First-principles data

At the r2SCAN+U level, CrAs2O7 in P-1, #2 (element: Li) shows a mean binding energy of Li in the voids of 4.56 eV per atom, a mean voltage on filling with Li of 4.56 V, a swelling on filling with Li of 3.4 %, a Li atoms taken up per formula unit of 1 and an energy above rivals once filled with Li of 17 meV per atom.
At the r2SCAN level, EuSeO3 in P-1, #2 shows a largest atomic moment of 6.70 μB, a magnetisation of 0.93 T and a lead of parallel spins over the best other order of 1 meV per magnetic atom.
At the r2SCAN level, MnCoIrGe in R-3m, #166 shows a density of 12.18 g/cm³, an energy above competing phases of 30 meV/atom, a cohesive energy of 5.06 eV/atom and a states at Fermi level of 0.36 per eV per atom.
At the PBE level, MgCu4In in F-43m shows a density of 7.36 g/cm³, an energy above competing phases of -34 meV/atom, a cohesive energy of 3.10 eV/atom and a states at Fermi level of 0.46 per eV per atom.
At the r2SCAN level, TiV2Sn in Fm-3m, #225 shows a largest atomic moment of 2.43 μB, a magnetisation of 0.00 T and a lead of parallel spins over the best other order of -551 meV per magnetic atom.
According to r2SCANh, MoO(P2O7) in P1, #1 has a computed band gap of 3.0 eV.
According to PBE, MnCo2B in Pnma, #62 (transition: Curie) has an energy of disordered spins above the order of 69 meV per spin, a share of their size that disordered spins keep of 77 % and a change of pressure as the spins disorder of -2.6 GPa.
At the r2SCAN+rVV10 level, PbSn3O8 in Cmmm, #65 shows a net magnetic moment of 0.0 μB/atom.
At the r2SCAN level, LuRh2In in Fm-3m, #225 shows a bulk modulus of 154 GPa.
At the HSE06 level, Ba2LuAlO5 in P63/mmc, #194 shows a computed band gap of 3.8 eV.
At the r2SCAN+U level, FeO2 in Pa-3, #205 shows a density of 5.03 g/cm³, an energy above competing phases of 333 meV/atom and a states at Fermi level of 0.02 per eV per atom.
According to HSE06, Cs2KScCl6 in R3, #146 has a computed least direct gap of 5.83 eV.